With r2SCAN, we obtain for InCu<sub>2</sub>Mg<sub>8</sub> (C2/m) a small-sphere absorption in water over the 400–700 nm range of 8.7 μm²/μm³ and a small-sphere absorption in water over the 700–1350 nm range of 1.8 μm²/μm³.
Calculations on In<sub>12</sub>ScCa<sub>3</sub> (P4/mmm) with r2SCAN yield a small-sphere absorption in water over the 400–700 nm range of 12 μm²/μm³ and a small-sphere absorption in water over the 700–1350 nm range of 2.2 μm²/μm³.
Calculations on InSrAs (Pnma) with r2SCAN+rVV10 yield a small-sphere absorption in water over the 400–700 nm range of 9.3 μm²/μm³ and a small-sphere absorption in water over the 700–1350 nm range of 4.0 μm²/μm³.
Calculations on BiSbAs (Cm) with r2SCAN+rVV10 yield a small-sphere absorption in water over the 400–700 nm range of 7.1 μm²/μm³ and a small-sphere absorption in water over the 700–1350 nm range of 2.4 μm²/μm³.
With r2SCAN, we obtain for GaCu<sub>2</sub>Pd<sub>5</sub> (Pbam) a small-sphere absorption in water over the 400–700 nm range of 19 μm²/μm³ and a small-sphere absorption in water over the 700–1350 nm range of 4.3 μm²/μm³.
With r2SCAN+U, we obtain for TiZrAm<sub>2</sub>O<sub>6</sub> (I4/m) a small-sphere absorption in water over the 400–700 nm range of 8.1 μm²/μm³ and a small-sphere absorption in water over the 700–1350 nm range of 11 μm²/μm³.
Calculations on Cu<sub>2</sub>AsSeS<sub>2</sub> (Cmc2<sub>1</sub>) with r2SCAN yield a small-sphere absorption in water over the 400–700 nm range of 9.0 μm²/μm³ and a small-sphere absorption in water over the 700–1350 nm range of 9.6 μm²/μm³.
With r2SCAN, we obtain for InMnRh<sub>2</sub> (P4/mmm) a small-sphere absorption in water over the 400–700 nm range of 17 μm²/μm³ and a small-sphere absorption in water over the 700–1350 nm range of 5.6 μm²/μm³.
With r2SCAN+rVV10, we obtain for Au<sub>3</sub>BaAs<sub>3</sub> (Pm-3n) a small-sphere absorption in water over the 400–700 nm range of 19 μm²/μm³ and a small-sphere absorption in water over the 700–1350 nm range of 4.8 μm²/μm³.
With r2SCAN, we obtain for AlAu<sub>6</sub>Mg<sub>8</sub> (R-3) a small-sphere absorption in water over the 400–700 nm range of 16 μm²/μm³ and a small-sphere absorption in water over the 700–1350 nm range of 5.4 μm²/μm³.
With r2SCAN, we obtain for SrMg3Ga (P21/m) a small-sphere absorption in water over the 400–700 nm range of 14 μm²/μm³ and a small-sphere absorption in water over the 700–1350 nm range of 5.8 μm²/μm³.
With r2SCAN, we obtain for BePd<sub>2</sub> (I4/mmm) a small-sphere absorption in water over the 400–700 nm range of 20 μm²/μm³ and a small-sphere absorption in water over the 700–1350 nm range of 5.3 μm²/μm³.